ordered Mg0.4Zn0.6O (I-4m2) by LDA → hole eff. mass (directional harmonic avg.) 0.817 m_e
hexagonal BN, (0001)-plane biaxial strain: +1.5% by r2SCAN (remark: doubtful) → hole eff. mass (directional harmonic avg.) 1.004 m_e
LaY2LuO6 (Cm), +1.5% biaxial strain in the (100) plane, other dimensions held by PBE (remark: doubtful) → hole eff. mass (directional harmonic avg.) 2.148 m_e
Sr2PbTiO6 (P4mm), strained +1.5% in shear between [110] and [001] by PBE → hole eff. mass (directional harmonic avg.) 1.551 m_e, strain energy 0.342 meV/atom, σ_shear 0.482 GPa
tetragonal perovskite KNbO3, uniaxially strained by -1.5% along [110] by r2SCAN+D3(BJ)-ATM (remark: doubtful) → hole eff. mass (directional harmonic avg.) 1.484 m_e
Li2NbAsO6 (R3) by PBEsol (remark: doubtful) → hole eff. mass (directional harmonic avg.) 2.744 m_e
TaNbO5 (P2_1/m), strained +3.38% in shear between [010] and [100] by PBE → hole eff. mass (directional harmonic avg.) 2.447 m_e, strain energy 2.790 meV/atom, σ_shear 1.858 GPa
CsSr2AsCl2 (P-6m2) by PBE → hole eff. mass (directional harmonic avg.) 0.755 m_e
Zn2SiGeAs4 (Pc) by PBEsol → hole eff. mass (directional harmonic avg.) 0.125 m_e
Pb2HfTiO6 (P4/mmm), under an applied pressure of 3 GPa by r2SCAN → hole eff. mass (directional harmonic avg.) 0.457 m_e
ordered Sn0.75Ge0.25O2 (C2/m) by PBE → hole eff. mass (directional harmonic avg.) 1.570 m_e
YInN2 (R-3m) by PBEsol → hole eff. mass (directional harmonic avg.) 0.605 m_e
CdInAlO4 (R3m) by revPBE+D3(BJ) → hole eff. mass (directional harmonic avg.) 2.895 m_e
Ba3SrZr2O8 (Amm2), uniaxially strained by -1.5% along [001] by PBE (remark: doubtful) → hole eff. mass (directional harmonic avg.) 1.606 m_e
AlB2N3 (Fmm2) by r2SCAN+rVV10 → hole eff. mass (directional harmonic avg.) 1.099 m_e
Sr2TiGeO6 (Fm-3m) by PBEsol (remark: doubtful) → hole eff. mass (directional harmonic avg.) 1.048 m_e